{"formula": "monoclinic hafnium(IV) oxide", "case": "Sn_Hf-Sc_Hf pair, charge -1, atom: Sc with 7 O at 2.06 to 2.33 Å, part of the defect", "xc": "PBEsol ΔSCF on r²SCAN geometries", "remark": "such values missed their lab check, which had only other elements", "ΔEB(Sc 2p) relative to Sc_Hf (q = -1) [eV]": 0.03}
{"formula": "cubic scandium sesquioxide", "sg": "Ia-3", "case": "V_O-F_O pair, charge -1, atom: Sc with 4 O at 2.05 to 2.22 Å and 1 F at 2.55 Å, 2.0 Å from the defect", "xc": "PBEsol ΔSCF on r²SCAN geometries", "remark": "such values missed their lab check, which had only other elements", "scandium 2p core-electron binding energy minus its value at the same site in the defect-free lattice [eV]": -2.32, "Sc 2p XPS chemical shift vs. the mean of all scandium sites in the defect-free crystal [eV]": -2.35}
{"formula": "ordered Hf0.5Zr0.5O2", "sg": "Pc", "case": "Y_Hf-Sc_Hf pair, polar orthorhombic phase, Hf and Zr in alternate (001) planes, charge 0, atom: Sc with 7 O at 2.09 to 2.44 Å, part of the defect", "xc": "PBEsol ΔSCF on r²SCAN geometries", "remark": "such values missed their lab check, which had only other elements", "ΔEB(Sc 2p) relative to Sc_Hf (q = -1) [eV]": 0.09}
{"formula": "2H-aluminium nitride", "case": "Sc_Al-O_N pair, charge -1, atom: Sc with 3 N at 2.06 to 2.21 Å and 1 O at 2.08 Å, part of the defect", "xc": "r²SCAN ΔSCF", "remark": "such values missed their lab check, which had only other elements", "ΔEB(Sc 2p) relative to Sc_Al (q = 0) [eV]": -1.47, "Sc 2p initial-state CLS vs. Sc_Al (q = 0) [eV]": -0.70, "final-state relaxation contribution to the Sc 2p BE shift (reference: Sc on the Al sublattice at charge 0) [eV]": -0.77}
{"formula": "MgO", "sg": "Fm-3m", "case": "B on Mg's site next to Sc on Mg's site, charge +2, atom: Sc with 6 O at 2.05 to 2.17 Å, part of the defect", "xc": "r²SCAN ΔSCF", "remark": "such values missed their lab check, which had only other elements", "ΔEB(Sc 2p) relative to Sc_Mg (q = +1) [eV]": 0.04, "Sc 2p initial-state CLS vs. Sc_Mg (q = +1) [eV]": 0.01, "final-state relaxation contribution to the Sc 2p BE shift (reference: Sc on the Mg sublattice at charge +1) [eV]": 0.03}